Computed values

tetragonal Sc$_2$AuZn in P4/mmm
functional: r2SCAN meta-GGA
absorption cross section per unit volume of a small sphere in water from 400 to 700 nm: 22 μm²/μm³
absorption cross section per unit volume of a small sphere in water from 700 to 1350 nm: 7.8 μm²/μm³